Simulation summary

[DFT (r2SCAN)] Ti5VSn2O2 [Amm2], at 9 GPa: calculated electronic band gap = 0.00 eV
[DFT-PBEsol] Sr3Hg2P4 [C2/m], under biaxial strain of +1% in the (010) plane: mean atomic volume = 24.3 A^3/atom
[DFT (r2SCAN)] NbHfB2 [Amm2]: D_calc = 10.05 g/cc, average nearest-neighbor distance = 2.158 Å, unit-cell edge length a = 3.169 Å, unit-cell parameter b = 3.383 Å, c = 9.029 Å, ⟨dNN⟩ (Hf site, 7-fold coordination) = 2.513 Å
[DFT (r2SCAN)] Ca4H6BrCl [C2/m], +3% uniaxial deformation along [010]: calculated electronic band gap = 2.15 eV